When InGaN2 in R-3m, no. 166 (-2% biaxial strain in the (0001) plane) is calculated with GGA-PBEsol, the atomic volume is 11 Å³/atom.